## GeAs2Te4 (No. 166)
r2SCAN+rVV10 results
calculated minimum vertical gap between the valence and conduction bands: 0.48 eV

## NaCuSe2 (No. 14)
HSE06 results
calculated minimum vertical gap between the valence and conduction bands: 1.30 eV

## CdGaON (No. 29)
r2SCAN results
calculated minimum vertical gap between the valence and conduction bands: 0.86 eV

## In3AlAs4 (No. 215)
r2SCAN+rVV10 results
calculated minimum vertical gap between the valence and conduction bands: 0.75 eV

## Ca2AlNbO6 (P21/c)
HSE06 results
calculated minimum vertical gap between the valence and conduction bands: 5.17 eV
calculated E_gap with SO coupling: 5.09 eV

## Ba3(BO3)As (No. 194)
r2SCAN0 results
calculated minimum vertical gap between the valence and conduction bands: 3.29 eV
calculated E_gap with SO coupling: 3.16 eV
theoretical density: 4.95 g cm⁻³
decomposition energy (negative if stable): -47 meV per atom

## KMg2Al3Si2O10F2 (C2)
HSE06 results
calculated minimum vertical gap between the valence and conduction bands: 6.95 eV

## Ca5Ge3O11 (P-1)
HSE06 results
calculated minimum vertical gap between the valence and conduction bands: 5.19 eV